1. monoclinic InGaZnO4 (indium gallium zinc oxide) (P2/m, no. 10), interstitial B, cation-ordered structure, lowest-energy configuration along the migration path: r²SCAN (remark: a rival form or path lies close; not checked against measurements) lowest eigenvalue of the elastic dipole tensor in charge state +3, with the Fermi level at the VBM (positive for lattice expansion) 6.4 eV, middle principal elastic dipole moment at charge +3, Fermi level at VBM (sign convention: positive expands the crystal) 13.9 eV, elastic dipole tensor, max. principal value (q = +3, EF at VBM, > 0 for expansion) 34.7 eV
2. rock-salt TiC (Fm-3m, no. 225), S dopant on a Ti site: r²SCAN (remark: not checked against measurements) lowest eigenvalue of the elastic dipole tensor (positive for lattice expansion) 2.9 eV, intermediate eigenvalue of the elastic dipole tensor (positive for lattice expansion) 2.9 eV, maximum eigenvalue of the elastic dipole tensor Pij (positive = expansive) 7.4 eV
3. diamond cubic Si (Fd-3m), C on Si's site next to interstitial Cr, in its lowest form at each charge: DD-r2SCAN (remark: the pair may not be bound) lowest eigenvalue of the elastic dipole tensor in charge state +1, with the Fermi level at the VBM (positive for lattice expansion) -11.5 eV, middle principal elastic dipole moment at charge +1, Fermi level at VBM (sign convention: positive expands the crystal) -8.7 eV, elastic dipole tensor, max. principal value (q = +1, EF at VBM, > 0 for expansion) -7.0 eV
4. hexagonal La2O3 (P-3m1, no. 164), complex formed by a N dopant on an O site and an O-site vacancy, lowest formation energy configuration for each q: HSE06 (remark: the supercell may bias an open shell's anisotropy; not checked against measurements) lowest principal elastic dipole moment at charge 0 (positive sign: defect expands the lattice) 2.8 eV, intermediate eigenvalue of the elastic dipole tensor in charge state 0 (positive for lattice expansion) 7.9 eV, largest principal value of the elastic dipole tensor in charge state 0 (positive for lattice expansion) 8.1 eV
5. ZnO (zinc oxide), complex formed by a Cu dopant on a Zn site and interstitial Li, lowest formation energy configuration for each q: DD-r2SCAN (remark: not checked against measurements) lowest eigenvalue of the elastic dipole tensor in charge state +1, with the Fermi level at the VBM (positive for lattice expansion) 3.7 eV, middle principal elastic dipole moment at charge +1, Fermi level at VBM (sign convention: positive expands the crystal) 4.6 eV, elastic dipole tensor, max. principal value (q = +1, EF at VBM, > 0 for expansion) 7.1 eV
6. monoclinic HfO2 (P21/c), Mg on Hf's site next to a vacancy of O, in its lowest form at each charge: r²SCAN (remark: the supercell may bias an open shell's anisotropy; not checked against measurements) lowest eigenvalue of the elastic dipole tensor in charge state -1, with the Fermi level at the VBM (positive for lattice expansion) -5.3 eV, middle principal elastic dipole moment at charge -1, Fermi level at VBM (sign convention: positive expands the crystal) -2.6 eV, elastic dipole tensor, max. principal value (q = -1, EF at VBM, > 0 for expansion) 3.5 eV
7. monoclinic Ga2O3, complex formed by a C dopant on an O site and interstitial H, lowest formation energy configuration for each q: DD-r2SCAN (remark: not checked against measurements) lowest eigenvalue of the elastic dipole tensor in charge state -1, with the Fermi level at the VBM (positive for lattice expansion) 9.2 eV, middle principal elastic dipole moment at charge -1, Fermi level at VBM (sign convention: positive expands the crystal) 9.7 eV, elastic dipole tensor, max. principal value (q = -1, EF at VBM, > 0 for expansion) 11.5 eV
8. β-Si3N4 (P63/m, no. 176), complex formed by a C dopant on a N site and a P dopant on a Si site, lowest formation energy configuration for each q: HSE06 (remark: the pair may not be bound; not checked against measurements) lowest eigenvalue of the elastic dipole tensor in charge state -2, with the Fermi level at the VBM (positive for lattice expansion) 4.4 eV, middle principal elastic dipole moment at charge -2, Fermi level at VBM (sign convention: positive expands the crystal) 5.1 eV, elastic dipole tensor, max. principal value (q = -2, EF at VBM, > 0 for expansion) 17.6 eV
9. GaN (gallium nitride), interstitial Cl, lowest-energy structure on the migration pathway: HSE06 (remark: a rival form or path lies close; not checked against measurements) lowest eigenvalue of the elastic dipole tensor in charge state +1, with the Fermi level at the VBM (positive for lattice expansion) 15.3 eV, middle principal elastic dipole moment at charge +1, Fermi level at VBM (sign convention: positive expands the crystal) 22.7 eV, elastic dipole tensor, max. principal value (q = +1, EF at VBM, > 0 for expansion) 31.7 eV
10. zircon-type HfSiO4, interstitial F, lowest-energy structure on the migration pathway: PBEsol (remark: a rival form or path lies close; not checked against measurements) lowest eigenvalue of the elastic dipole tensor in charge state +1, with the Fermi level at the VBM (positive for lattice expansion) 3.5 eV, middle principal elastic dipole moment at charge +1, Fermi level at VBM (sign convention: positive expands the crystal) 14.5 eV, elastic dipole tensor, max. principal value (q = +1, EF at VBM, > 0 for expansion) 18.8 eV
11. m-ZrO2, Hf dopant on a Zr site, lowest formation energy configuration for each q: r²SCAN (remark: not checked against measurements) lowest principal elastic dipole moment at charge 0 (positive sign: defect expands the lattice) -1.4 eV, intermediate eigenvalue of the elastic dipole tensor in charge state 0 (positive for lattice expansion) -1.0 eV, largest principal value of the elastic dipole tensor in charge state 0 (positive for lattice expansion) -0.7 eV
12. wurtzite AlN (P63mc), Mg on Al's site next to a vacancy of N, in its lowest form at each charge: HSE06 (remark: not checked against measurements) lowest eigenvalue of the elastic dipole tensor in charge state +1, with the Fermi level at the VBM (positive for lattice expansion) 6.1 eV, middle principal elastic dipole moment at charge +1, Fermi level at VBM (sign convention: positive expands the crystal) 7.1 eV, elastic dipole tensor, max. principal value (q = +1, EF at VBM, > 0 for expansion) 12.7 eV